With r2SCAN+U, we obtain for CdFe(CO3)2 (space group #2) a spin polarisation of the current along its most favourable direction of 0.0 %, a max. AM spin splitting of 0.00 eV and an average altermagnetic spin splitting of 0.000 eV.

Calculations on NaMnSeS (space group #59) with r2SCAN meta-GGA yield a spin polarisation of the current along its most favourable direction of 0.0 %, a max. AM spin splitting of 0.00 eV and an average altermagnetic spin splitting of 0.000 eV.